First-principles data

| Formula | System | Method | Shortest nonbonded distance from Ga of the adsorbed species to S of the substrate surface [angstrom] |
|---|---|---|---|
| GaMe3 adsorbed on a free monolayer of MoS2 | not dissociated, surface concentration 0.72E14 cm-2 | r2SCAN+rVV10 | 3.02 |